Computed values

monoclinic HfO₂, Al atom occupying a Hf lattice site paired with the Cu interstitial (Al_Hf–Cuᵢ), charge -1, spin 1/2, about C1 symmetry, nucleus: Hf with 7 O at 2.07 to 2.26 Å and 1 Cu at 2.71 Å, 2.71 Å from the atom with the most spin
functional: PBEsol on HSE06 geometries
remark: hardly checked against measurements for such a metal; this charge is never the stable one; the orbital term is left out, and may be large; the isotropic part lacks core polarization
isotropic component of the ¹⁷⁷Hf hyperfine tensor: 4.48 MHz
dipolar ¹⁷⁷Hf hyperfine coupling constant T (A∥ = a_iso + 2T): 3.98 MHz